BEEF-vdW on rescaled rev-vdW-DF2 geometries predicts that Ni in place of one Si atom 4.6 Å below the Si-terminated NiSi2(111) surface (remark: the same calculation in rev-vdW-DF2 missed its lab check on pure metals) has a substitution energy (Ni taken from ferromagnetic solid Ni, Si returned to solid Si) of -0.45 eV. RPBE on rescaled rev-vdW-DF2 geometries gives a single Sn-for-Si substitution in the top atomic layer of the Si-terminated (112) facet of tetragonal-phase MoSi2 (remark: the same calculation in rev-vdW-DF2 missed its lab check on pure metals) a substitution energy (Sn taken from solid α-Sn, Si returned to solid Si) of -0.39 eV and a segregation energy (from the like site 4.4 Å deep, negative if this site is favored) of -2.35 eV. BEEF-vdW on rescaled rev-vdW-DF2 geometries predicts that substitutional Ti at the Ni site 0.5 Å below the Ni/Si-terminated NiSi(111) surface (b < a < c setting, Ti relaxes off-site) (remark: the same calculation in rev-vdW-DF2 missed its lab check on pure metals; a host atom moved far off its site; metastable, as a structure with a displaced host atom lies lower) has a substitution energy (Ti taken from solid Ti, Ni returned to ferromagnetic solid Ni) of 0.25 eV and a segregation energy (from the like site 4.0 Å deep, negative if this site is favored) of -0.80 eV. RPBE on r²SCAN geometries gives K_Ta in a-Ru50Ta50 (mean across local environments, one per site) (remark: not checked against measurements; a learned potential made the glass; only 2 sites gave a value) a substitution energy (against bulk K and bulk Ta) of 5.31 eV. rev-vdW-DF2 predicts that substitutional W at the Al site 4.1 Å below the Al/Co-terminated CoAl(110) surface (remark: this method missed its lab check on pure metals) has a substitution energy (W taken from solid W, Al returned to solid Al) of 1.51 eV. rev-vdW-DF2 gives In_Ru in Ru(0001) (site depth 4.2 Å) (remark: this method missed its lab check on pure metals) a substitution energy (In taken from gaseous InH3 minus 3/2 H2, Ru returned to solid Ru) of -1.02 eV. r²SCAN+rVV10 on rescaled rev-vdW-DF2 geometries gives one O solute atom at a substitutional site 4.0 Å under the FM Ni(111) surface (off-site relaxation of O) (remark: the same calculation in rev-vdW-DF2 missed its lab check on pure metals) a substitution energy (O taken from gaseous H2O minus H2, Ni returned to ferromagnetic solid Ni) of 3.01 eV. BEEF-vdW on rescaled rev-vdW-DF2 geometries predicts that Cl in place of one Ti atom 4.2 Å below the Si-terminated C49-TiSi2(021) surface (axes a < c < b, Cl relaxes off the site) (remark: the same calculation in rev-vdW-DF2 missed its lab check on pure metals; the real surface would probably be partly covered by its own adatoms) has a substitution energy (Cl taken from gaseous HCl minus ½ H2, Ti returned to solid Ti) of 6.56 eV. rev-vdW-DF2 gives Si-terminated Mo3Si(110) with one Si atom in the surface plane replaced by Cu (remark: this method missed its lab check on pure metals) a substitution energy (Cu taken from solid Cu, Si returned to solid Si) of 1.76 eV and a segregation energy (from the like site 3.2 Å deep, negative if this site is favored) of 0.38 eV. r²SCAN+rVV10 on rescaled rev-vdW-DF2 geometries gives Ru in place of one Co atom 3.8 Å below the Co/Si-terminated CoSi2(110) surface (remark: the same calculation in rev-vdW-DF2 missed its lab check on pure metals) a substitution energy (Ru taken from solid Ru, Co returned to ferromagnetic solid Co) of 0.71 eV. r²SCAN predicts that Ir on Ta's site in amorphous Cu50Ta50 (mean over sites) (remark: not checked against measurements; a learned potential made the glass; only 2 sites gave a value) has a substitution energy (against bulk Ir and bulk Ta) of -1.09 eV. rev-vdW-DF2 gives one zirconium atom incorporated on the ruthenium sublattice of RuAl at 1.3 Å below the aluminum-terminated (100) face (remark: this method missed its lab check on pure metals) a substitution energy (Zr taken from solid Zr, Ru returned to solid Ru) of 1.18 eV and a segregation energy (from the like site 4.3 Å deep, negative if this site is favored) of 0.98 eV. RPBE on rescaled rev-vdW-DF2 geometries predicts that one bromine atom incorporated on the titanium sublattice of Al3Ti at 4.0 Å below the aluminum-terminated (110) face (off-site relaxation of Br) (remark: the same calculation in rev-vdW-DF2 missed its lab check on pure metals; a host atom moved far off its site) has a substitution energy (Br taken from gaseous HBr minus ½ H2, Ti returned to solid Ti) of 3.57 eV. rev-vdW-DF2 predicts that In in place of one Si atom 1.5 Å below the Si-terminated IrSi(011) surface (axes b < a < c) (remark: this method missed its lab check on pure metals; metastable, as the impurity lies lower away from the site) has a substitution energy (In taken from gaseous InH3 minus 3/2 H2, Si returned to solid Si) of 0.06 eV. r²SCAN+rVV10 on rescaled rev-vdW-DF2 geometries predicts that Ga in place of one Sc atom 0.2 Å below the Al/Sc-terminated Al3Sc(111) surface (remark: the same calculation in rev-vdW-DF2 missed its lab check on pure metals) has a substitution energy (Ga taken from gaseous GaH3 minus 3/2 H2, Sc returned to solid Sc) of 0.35 eV and a segregation energy (from the like site 4.9 Å deep, negative if this site is favored) of -1.16 eV. RPBE on rescaled rev-vdW-DF2 geometries gives W substituting for one Si atom at a depth of 0.4 Å in Si-terminated TaSi2(10-12) (remark: the same calculation in rev-vdW-DF2 missed its lab check on pure metals) a substitution energy (W taken from solid W, Si returned to solid Si) of 2.72 eV and a segregation energy (from the like site 4.2 Å deep, negative if this site is favored) of 0.45 eV. PBEsol on r²SCAN geometries gives Ti_W in a-W2C (mean across local environments, one per site) (remark: not checked against measurements; a learned potential made the glass) a substitution energy (against bulk Ti and bulk W) of -1.60 eV. PBEsol on r²SCAN geometries gives Cu on Ta's site in amorphous Ta50Si20N30 (mean over sites) (remark: not checked against measurements; a learned potential made the glass) a substitution energy (against bulk Cu and bulk Ta) of 1.79 eV. rev-vdW-DF2 gives Ti_Pt in Pt(111) (site depth 4.6 Å) (remark: this method missed its lab check on pure metals) a substitution energy (Ti taken from solid Ti, Pt returned to solid Pt) of -4.00 eV. r²SCAN+rVV10 on rescaled rev-vdW-DF2 geometries gives the Al-terminated θ-CuAl2(001) slab with one As-for-Al substitution in its top atomic layer (remark: the same calculation in rev-vdW-DF2 missed its lab check on pure metals) a substitution energy (As taken from gaseous AsH3 minus 3/2 H2, Al returned to solid Al) of -0.83 eV and a segregation energy (from the like site 4.7 Å deep, negative if this site is favored) of -0.87 eV. rev-vdW-DF2 predicts that W in place of one Si atom 2.6 Å below the Si-terminated MnP-type RhSi(011) surface (axes b < a < c) (remark: this method missed its lab check on pure metals; a whole plane shifted sideways, so it may depend on the slab's size) has a substitution energy (W taken from solid W, Si returned to solid Si) of 2.80 eV. r²SCAN+rVV10 on rescaled rev-vdW-DF2 geometries gives F in place of one Ni atom 4.4 Å below the Ni-terminated δ-Ni2Si(100) surface (axes b < a < c) (remark: the same calculation in rev-vdW-DF2 missed its lab check on pure metals; the clean slab may be magnetic) a substitution energy (F taken from gaseous HF minus ½ H2, Ni returned to ferromagnetic solid Ni) of 3.23 eV. RPBE on rescaled rev-vdW-DF2 geometries predicts that Ta in place of one Zr atom 1.1 Å below the Si-terminated ZrSi2(021) surface (axes c < a < b) (remark: the same calculation in rev-vdW-DF2 missed its lab check on pure metals) has a substitution energy (Ta taken from solid Ta, Zr returned to solid Zr) of 0.89 eV and a segregation energy (from the like site 4.6 Å deep, negative if this site is favored) of -0.12 eV. RPBE on rescaled rev-vdW-DF2 geometries predicts that Ag in place of one Rh atom 1.2 Å below the Rh(110) surface (remark: the same calculation in rev-vdW-DF2 missed its lab check on pure metals) has a substitution energy (Ag taken from solid Ag, Rh returned to solid Rh) of 0.85 eV and a segregation energy (from the like site 5.2 Å deep, negative if this site is favored) of -0.27 eV. RPBE on r²SCAN geometries predicts that Al_Ta in a-Ir45Ta55 (mean across local environments, one per site) (remark: not checked against measurements; a learned potential made the glass; only 2 sites gave a value) has a substitution energy (against bulk Al and bulk Ta) of -0.49 eV. r²SCAN+rVV10 on rescaled rev-vdW-DF2 geometries gives substitutional Rh at the Al site 2.2 Å below the Al/Ir-terminated IrAl(110) surface (remark: the same calculation in rev-vdW-DF2 missed its lab check on pure metals) a substitution energy (Rh taken from solid Rh, Al returned to solid Al) of 3.32 eV and a segregation energy (from the like site 4.4 Å deep, negative if this site is favored) of -0.42 eV. rev-vdW-DF2 gives C in place of one Si atom in the top plane of the Ru/Si-terminated CsCl-type RuSi(110) surface (C relaxes off the site) (remark: this method missed its lab check on pure metals) a substitution energy (C taken from gaseous CH4 minus 2 H2, Si returned to solid Si) of 4.17 eV and a segregation energy (from the like site 4.2 Å deep, negative if this site is favored) of 0.16 eV. BEEF-vdW on rescaled rev-vdW-DF2 geometries predicts that Pt in place of one Si atom in the top plane of the Si-terminated NbSi2(10-12) surface (remark: the same calculation in rev-vdW-DF2 missed its lab check on pure metals) has a substitution energy (Pt taken from solid Pt, Si returned to solid Si) of 0.60 eV and a segregation energy (from the like site 4.1 Å deep, negative if this site is favored) of -0.62 eV. BEEF-vdW on rescaled rev-vdW-DF2 geometries gives a substitutional Cl atom in the top layer of Pd(111) (off-site relaxation of Cl) (remark: the same calculation in rev-vdW-DF2 missed its lab check on pure metals) a substitution energy (Cl taken from gaseous HCl minus ½ H2, Pd returned to solid Pd) of -0.07 eV and a segregation energy (from the like site 4.5 Å deep, negative if this site is favored) of -2.11 eV. RPBE on rescaled rev-vdW-DF2 geometries predicts that Hf in place of one Ta atom 4.0 Å below the Al-terminated Al3Ta(110) surface (remark: the same calculation in rev-vdW-DF2 missed its lab check on pure metals) has a substitution energy (Hf taken from solid Hf, Ta returned to solid Ta) of -0.14 eV. rev-vdW-DF2 predicts that Mo_Ta in Ta(110) (site depth 4.6 Å) (remark: this method missed its lab check on pure metals) has a substitution energy (Mo taken from solid Mo, Ta returned to solid Ta) of -0.39 eV. BEEF-vdW on rescaled rev-vdW-DF2 geometries predicts that I_Cu in Cu(110) (site depth 2.5 Å) (remark: the same calculation in rev-vdW-DF2 missed its lab check on pure metals; metastable, as a structure with a displaced host atom lies lower) has a substitution energy (I taken from gaseous HI minus ½ H2, Cu returned to solid Cu) of 2.34 eV and a segregation energy (from the like site 3.7 Å deep, negative if this site is favored) of -0.08 eV.